## AgC3O5N5 in P21/c
r²SCAN results
energy spacing of the two uppermost valence bands: 0.00 eV

## SrCu4Ag in Cmmm
r²SCAN results
reflectance at a wavelength of 450 nm: 55 %
reflectance at a wavelength of 550 nm: 61 %
reflectance at a wavelength of 633 nm: 70 %
reflectance at a wavelength of 650 nm: 71 %

## Fe₄Rh₂Ir₃ in No. 12
r²SCAN results
remark: metallic, and in good metals electrons carry most of the heat
B/G ratio: 2.05
speed of sound (longitudinal): 5.34 km/s
transverse elastic wave velocity vt: 2.90 km/s
average elastic wave velocity vm: 3.23 km/s
θ_Debye: 406 K
minimum phonon thermal conductivity: 1.1 W/m·K

## Sc₂AgGe₂ in No. 127
r²SCAN results
compression modulus: 97 GPa

## Co₃Ir in No. 44
r²SCAN results
plasma frequency: 5.15 eV
RMS Fermi velocity: 3.66 ×10⁵ m/s
bulk resistivity × electron mean free path: 7.64 ×10⁻¹⁶ Ω m²
ħω_p,min: 4.64 eV
maximum plasma frequency: 5.71 eV
resistivity scaling figure of merit ρλ for the best axis: 6.75 ×10⁻¹⁶ Ω m²

## CaV₃O(PO₄)₃ in No. 4
r²SCAN+U results
∂Eg/∂p: 5.4 meV/GPa
calculated V(dE_g/dV): -0.51 eV
calculated dE_g^dir/d ln V: -0.52 eV
relative change in magnetic moment per unit volumetric strain, (dM/M)/(dV/V): 0.10
modulus of hydrostatic compression: 94.6 GPa

## 2H-CuInO2 in P63/mmc
GW (G0W0@r²SCAN) results
QP renormalization factor Z_VBM: 0.68
quasiparticle weight at the conduction band minimum: 0.76

## Ti₄Zn₅Al₂ in No. 10
r²SCAN results
Ti 3d PDOS at EF (states/eV/Ti atom): 0.85
Zn 3d PDOS at EF (states/eV/Zn atom): 0.012
Al 3p PDOS at EF (states/eV/Al atom): 0.15